compound & space group & system & functional & remark & result & observed \\
\hline
SrCaSn2O6 & No. 225 & - & DFT (PBE) & - & D_calc 5.598 g/cm^3; mean NN distance 2.214 Å; a 8.179 Å; average distance d_avg from Ca to the 12 nearest atoms 2.892 Å; average distance d_avg from Sr to the 12 nearest atoms 2.892 Å & - \\
NbW2MoSi8 & No. 65 & (0 1 0) surface, thickness t = 4.0 Å & DFT (r2SCAN) & - & workfunction 4.51 eV & - \\
Sn2GeSeTe2 & No. 156 & - & DFT (r2SCAN) & - & harmonic average of the effective mass of holes over crystal directions 0.109 m_0 & - \\
CsCl-type cesium bromide & No. 221 & (1 1 0) surface, thickness t = 9.0 Å & HSE06@PBE & - & computed bandgap energy 4.96 eV & bulk CsBr (CsCl type, Pm-3m): band gap 7.3 eV (mostly low-temperature values) \\
PtNiSi2 & No. 26 & - & DFT-LDA & - & near-Fermi-level density of states (DOS, window half-width ≈ 0.2 eV) 0.233 states/eV per atom & - \\
Li5ReO6 & No. 12 & - & DFT (PBEsol) & - & average distance d_avg from Li to the 4 nearest atoms 2.061 Å & - \\
PtCdPb & - & (110) film, about 9 Å thick, with Ag for the outermost Cd & revPBE & - & computed bandgap energy 0.00 eV & - \\
In3GaN3As & No. 6 & - & PET-MAD-S 1.6 (machine-learned potential) & - & G_Hill 45.10 GPa; E_Hill 118.9 GPa; Poisson's ratio (Hill) 0.318; Vickers hardness (empirical model) 6.810 GPa & - \\
TiCrO4 & Cmmm & (010) surface, 9.7 Å film & WC & doubtful: it includes the strain energy of another functional's geometry & specific surface energy 0.73 J m⁻² & - \\
WMoS4 & R3m & In substituting for Mo, 1 in 4 & PBE+D3(BJ) & - & a 3.226 Å; c-axis lattice parameter 35.51 Å; mean distance between the dopant and its 6 nearest neighbours 2.537 Å; volume change per atom 2.977 % & - \\
SiGe3N4O2 & No. 1 & - & SevenNet-0 (machine-learned potential) & - & formation energy per atom -0.87 eV/atom & - \\
BiSbSeTe2 & No. 160 & As dopant on a Se site, sublattice concentration 1/7 & DFT-LDA & doubtful: it includes the strain energy of another functional's geometry & energy of substitution 1.13 eV & - \\
RuCuAl4 & No. 166 & - & PET-OMat-S (machine-learned potential) & - & lowest Γ-point phonon frequency excluding acoustic modes (imaginary reported as negative) 88.19 cm-1 & - \\
LuScTa2O8 & P2 & Nb substituting for Ta (site 1 of 2), 1 in 4 & hybrid DFT (HSE06) & - & computed maximum gap around the Fermi energy 5.275 eV; computed occupied-unoccupied gap 5.275 eV & - \\
ScGe2SbTe5 & No. 156 & - & DFT (PBEsol) & - & computed maximum gap around the Fermi energy 0.386 eV; computed occupied-unoccupied gap 0.386 eV & - \\
ZrSSe & No. 74 & (1 1 0) surface, thickness t = 8.0 Å & HSE06@PBE & - & ionization potential (IP) 6.12 eV & - \\
WGeSi & C2/m & Sb substituting for Ge, 1 in 12 & SevenNet-l3i5 (machine-learned potential) & - & energy of substitution 1.45 eV & - \\
Pb3ZrTi2O9 & No. 6 & Ba dopant on a Pb site (4-fold site), sublattice concentration 1/6 & hybrid DFT (HSE06) & - & computed maximum gap around the Fermi energy 3.401 eV; computed occupied-unoccupied gap 3.401 eV & - \\
zinc-blende SiGe & F-43m & (110) surface, 5.9 Å film, hydrogen-capped & DFT (PBE) & - & ionization potential (IP) 4.47 eV & - \\
ordered Cs0.5K0.5Br & No. 166 & (11-20) surface, thickness t = 5.0 Å & PET-OMat-S (machine-learned potential) & - & specific surface energy 0.14 J m⁻² & - \\
Ti2CN & R-3m & O substituting for C, 25% O & DFT (PBEsol) & - & near-Fermi-level density of states (DOS, window half-width ≈ 0.4 eV) 0.350 states/eV per atom & - \\
monoclinic sodium hydroxide & - & N dopant on an O site, sublattice concentration 1/8 & DFT (PBEsol) & - & computed maximum gap around the Fermi energy 1.442 eV; computed occupied-unoccupied gap 0.360 eV & - \\
AgSe & F-43m & - & revPBE+D3(BJ) & - & near-Fermi-level density of states (DOS, window half-width ≈ 0.2 eV) 0.950 states/eV per atom; mean magnitude of the group velocity on the Fermi surface 4.743 10⁵ m/s & - \\
gallium antimonide (GaSb) & No. 119 & (1 0 0) surface, thickness t = 8.2 Å & DFT (r2SCAN) & - & specific surface energy 0.45 J m⁻² & - \\
Hf2Zr4C3N3 & No. 12 & - & DFT (PBE) & doubtful: it includes the strain energy of another functional's geometry & E_mix (ref. Zr2CN and Hf2CN, both C2/m) 2.966 meV/atom & - \\
Ge2Si & No. 74 & Bi dopant on a Ge site (next to 4 Ge), sublattice concentration 1/20 & PW91 & doubtful: it includes the strain energy of another functional's geometry & energy of substitution 1.37 eV & - \\
Ta3VSe8 & No. 12 & - & PBE+D3(BJ) & - & mean interlayer distance 6.306 Å & - \\
Mg3ZnO4 & Pm-3m & - & PBE0@PBE & - & computed bandgap energy 4.74 eV & - \\
HfO2 & P42/nmc & under +3% of biaxial strain in the (001) plane & DFT (PBEsol) & - & a 3.659 Å; c-axis lattice parameter 5.078 Å & - \\
Re2AlB2 & No. 65 & (1 1 0) surface, thickness t = 11.7 Å & DFT (PBE) & - & workfunction 4.83 eV & - \\
ScInGa2O6 & No. 164 & (10-10) surface, thickness t = 5.7 Å & DFT (PBEsol) & - & electron affinity χ 4.58 eV & - \\
Sc3CdC & No. 221 & - & DFT (PBEsol) & - & G_Hill 49.99 GPa; E_Hill 128.4 GPa; C11 142.9 GPa; C12 77.72 GPa; C44 66.56 GPa & - \\